* BaSr2Au6 in P6/mmm, (10-10) surface, 7.1 Å film: r²SCAN (remark: doubtful) density of states within about 0.2 eV of the Fermi level 0.261 states/eV per atom
* tetragonal Ta2Mo in P4/nmm, tetragonal: OFR2 density of states within about 0.2 eV of the Fermi level 0.910 states/eV per atom
* Ta8Rh in I4/mmm, (110) surface, 13.6 Å film: HSE06 density of states within about 0.2 eV of the Fermi level 0.698 states/eV per atom
* cubic MgTiAuAg in F-43m, cubic, (110) surface plane, thickness t = 11.4 Å: r²SCAN density of states within about 0.2 eV of the Fermi level 0.634 states/eV per atom
* YScAuAg, thin film exposing the (110) face, t ≈ 10 Å, outermost Ag atoms replaced with Cu: PBEsol density of states within about 0.2 eV of the Fermi level 0.907 states/eV per atom
* tetragonal Nb3Au2 in I4/mmm, tetragonal, (110) surface plane, thickness t = 4.8 Å: r²SCAN density of states within about 0.2 eV of the Fermi level 0.761 states/eV per atom
* trigonal Au5CuSn6 in P-31m, trigonal, (10-10) surface plane, thickness t = 12.9 Å: optPBE-vdW density of states within about 0.2 eV of the Fermi level 0.423 states/eV per atom
* Co2PtCu2 in Immm: MS-B86bl density of states within about 0.2 eV of the Fermi level 0.810 states/eV per atom, spin polarisation near the Fermi level -55.98 %, largest spin moment on one atom 1.890 μB
* tetragonal CaScSe2 in P4/mmm, tetragonal, (110) surface plane, thickness t = 8.4 Å: HSE06 density of states within about 0.2 eV of the Fermi level 0.260 states/eV per atom
* La3RhSe2, thin film exposing the (001) face, roughly 9 angstroms thick, using the ordered phase's crystallographic axes: BLYP density of states within about 0.2 eV of the Fermi level 1.181 states/eV per atom
* monoclinic In8Sn3 in C2/m, monoclinic, (100) surface plane, thickness t = 15.3 Å: HSE06 (remark: doubtful: the cells may differ in a second way, such as a distortion that only some of them made, so their differences needn't come from the stated change) density of states within about 0.2 eV of the Fermi level 0.341 states/eV per atom
* tetragonal Y3Ag2In in P4/mmm, tetragonal, (110) surface plane, thickness t = 7.6 Å: r2SCAN+SOC density of states within about 0.2 eV of the Fermi level 1.005 states/eV per atom
* orthorhombic In2BiTe in Cmcm, orthorhombic, (001) surface plane, thickness t = 12.4 Å: SG4 (remark: doubtful) density of states within about 0.2 eV of the Fermi level 0.230 states/eV per atom
* rhombohedral BaCa2Zn2Ga2 in R-3m, rhombohedral, (11-20) surface plane, thickness t = 9.1 Å: HSE06 density of states within about 0.2 eV of the Fermi level 0.308 states/eV per atom
* Zr3InC in C2/m, (110) surface, 8.4 Å film: HSE06 density of states within about 0.2 eV of the Fermi level 0.576 states/eV per atom
* Ti4RhCo in P4/mmm, (110) surface, 8.5 Å film: r²SCAN density of states within about 0.2 eV of the Fermi level 0.854 states/eV per atom, spin polarisation near the Fermi level 5.25 %, largest spin moment on one atom 1.359 μB